the product complex of the gas-phase ligand exchange MoO2Cl2 + In(CH3)3 → MoO2(CH3)Cl + In(CH3)2Cl, singlet
functional: PBE0-D3(BJ)//ωB97X-D3(BJ)
remark: not checked against measurements
298 K enthalpy referenced to the isolated reactants: -110.5 kJ mol⁻¹

an In dangling bond (backed by two P and one O) with Si in place of the In near the interface of Al2O3 on In-terminated InP(001), 0.3 Å into the InP from interface 2, the lower cation-terminated (001) face of InP against Al2O3
functional: HISS
remark: one site in one model; the defect moves or rebonds away from this site; a hybrid's energy for a metal is a doubtful reference; not checked against measurements
passivation reaction energy (negative if exothermic) exchanging atoms with Si and tetragonal In (Fermi level at mid-gap of InP): -0.03 eV

zinc blende GaP (F-43m, cubic), vanadium at the Ga position, net spin 2 μB at charge 0 and 3 μB at charge -1
functional: hybrid DFT (HSE06)
(0/−) defect level above the top of the valence band: 1.60 eV
(0/−) defect level below the bottom of the conduction band: 0.65 eV

hydroxyl-covered wurtzite-type ZnO(0001) bearing 5.6 bridge-bonded OH groups per square nanometer, C atom (in C6H15InN; bonded to 3 H and N; one of 2 alike) of the adsorbed product of the step O-H* + InMe2(dmp) → O-InMe(dmp)* + CH4 (dmp = 3-dimethylaminopropyl), coverage 0.92 per nm²
functional: r²SCAN on r²SCAN+rVV10 geometries
remark: the slab has an unscreened polarization field; the product may have lower forms
atoms-in-molecules (AIM) charge on C in the ground state: 0.33 e
atoms-in-molecules (AIM) charge on C with the core vacancy present and its charge counted: -0.77 e
ΔN_Bader of the adsorbate (core-hole state minus ground state, overestimates charge transfer): 0.11

GaAs (space group F-43m) doped with 3.4×10²⁰ cm⁻³ Hg occupying 1.56% of the Ga sublattice, periodic array of neutral dopants, at the undoped r2SCAN lattice, no spin-orbit coupling
functional: TASK on r²SCAN geometries
remark: not checked against measurements
ratio of free-hole concentration to dopant concentration: 1

interstitial H in amorphous In-Si-Zn-O with an In:Si:Zn atomic ratio of 3:1:2, mean over sites
functional: hybrid DFT (HSE06)
remark: a learned potential made the glass; not checked against measurements; leaves out levels buried in the valence band, so may be too shallow; some of its traps are shallow in r2SCAN, and may ionise in a larger cell
occupied Kohn-Sham defect eigenvalue with respect to the CBM at charge -1, OH group beside two trapped electrons: -0.93 eV

an O vacancy near the interface of HfO2 on In-terminated InP(001), 2.1 Å into the amorphous HfO2 from interface 1, the upper cation-terminated (001) face of InP against HfO2, at a site bonded to 3 Hf
functional: hybrid DFT (HSE06)
remark: one site in one model; one charge is only metastable; includes a wider rearrangement of the stack; not converged with the cell's size; a lower structure may be missing; this method missed its lab check; includes rebonding
trap energy E_T − E_v in InP band-edge reference, vertical transition +1 → +2: 0.84 eV
Franck-Condon shift in the final state of the +1 → +2 charge transition: 3.32 eV
mass-weighted displacement ΔQ between charge states +2 and +1: 27.3 amu^½ Å

the gas-phase silylation Ta(CH3)3Cl2 + Si2H6 → Ta(SiH3)(CH3)2Cl2 + SiH3CH3
functional: PW6B95-D3(BJ) on a saddle from the learned potential OrbMol-v2
remark: not checked against measurements; DFT didn't confirm this saddle
singlet TS electronic energy with respect to the isolated reactants: 109.7 kJ mol⁻¹

the second transition state in the aqueous cleavage of the Si-O bond of Si(OH)2-O in the ring Si(OH)2O(SiH2O)2 (a cluster model of strained SiO2) by water (helped by NH3), 3 further explicit waters, etchant at 1 mol/L, associative path; at this point: Si-O breaks
functional: B3LYP-D4/C-PCM
r(Si–O_leaving): 2.243 Å
imaginary frequency (absolute value): 194 cm⁻¹

melt-quenched amorphous InGaZnO4 (quench rate 3 K/ps), O atom (bonded to 3 Ga; to 2 Ga and 1 Zn without the defect; 1.46 Å from the defect) at an O vacancy (charge +2; the missing O was bonded to 3 Ga; nearest metals Ga at 1.6 Å, Ga at 2.1 Å, Ga at 2.7 Å, Ga at 2.7 Å and In at 3.2 Å)
functional: DFT (r2SCAN)
remark: not checked against measurements; a learned potential made the glass; includes a lasting rearrangement of the glass; without the cell's charged background, about 0.2 eV higher per unit of positive charge; with the core hole its sign may differ
initial-state oxygen 1s core-electron binding energy minus its mean value in the film without defects: 0.53 eV
initial-state chemical shift of the O 1s XPS binding energy from the same atom's defect-free value: 0.29 eV

amorphous In-Ga-Zn oxide (In:Ga:Zn = 2:3:1), In atom (bonded to 6 O at 2.07 to 2.36 Å) (the higher in coupling of 2 such), defect-free, quenched sample 6
functional: DFT (r2SCAN)
remark: such values missed their lab check, which had only other elements; a learned potential made the glass; the sign means little, as η is near 1
C_Q (e²qQ/h) of ¹¹⁵In: -233 MHz
asymmetry parameter η of the electric field gradient tensor: 0.91

a-InGaZnO (In:Ga:Zn = 2:1:1), H on metal at interstitial H (charge -1)
functional: DFT (r2SCAN)
remark: such values missed their lab check, which had only other elements; a learned potential made the glass; some sites aren't minima in HSE06; some sites include a lasting rearrangement of the glass; most sites probably have a lower form
magnitude of the ²H quadrupole coupling constant C_Q (e²qQ/h), mean of 6 sites bonded to 1 In and 1 Ga: 0.053 MHz

(11-20) face of alpha-AlF3, top Al atom (originally bonded to 5 F) carrying 2 I (the surface has 2 F fewer), 1.39 nm² cell
functional: r²SCAN+rVV10
remark: a state may be metastable
q_Bader(Al): 2.57 e
summed ligand Bader charge: -1.39 e
outward displacement Δz of the aluminum atom: 0.01 Å
d_min(Al–surface): 1.79 Å
remaining surface coordination of the Al atom, ligands excluded: 3

polar orthorhombic (Pca21) HfO2 with La on 3.12% of the cation sites and P on 3.12% of the cation sites, stress-free, one quasi-random Hf30LaPO64 cell
functional: r²SCAN+rVV10
ECN of La: 6.8
mean bond length at La sites: 2.376 Å
ECN of Hf: 6.6
mean bond length at Hf sites: 2.126 Å
ECN of P: 4.0
mean bond length at P sites: 1.569 Å

clean (-111)-oriented monoclinic ZrO2 surface, surface O atom (bonded to 2 Zr, and to Zr of the adsorbate; 0.1 Å above the adsorbate-free surface's top heavy atom) beside intact adsorbed Zr(NMe2)4, coverage 0.75 per nm²
functional: PBEsol ΔSCF on r²SCAN+rVV10 geometries
remark: its lab check passed, but had no case like this; at best metastable, as a reacted form is lower
O 1s core-level binding energy (CLBE, from the surface's pre-adsorption vacuum level, aligned to one measured peak): 534.73 eV
ΔBE(O 1s) vs. the substrate peak: -0.61 eV

dissociation of adsorbed CH3CH2I to adsorbed CH2CH2I and H on Mo(110) with 2.3 preadsorbed acetylacetonate ligands per nm², 1.75 nm² cell, acac: acetylacetonate
functional: rev-vdW-DF2
remark: this method missed its lab check on clean surfaces' barriers; the layer has a lower arrangement that the search missed; the path may rise further; only an estimate, as no saddle converged; a reactant or product has no intact minimum; further bonds break past the saddle
forward activation barrier from the adsorbed reactant: 0.28 eV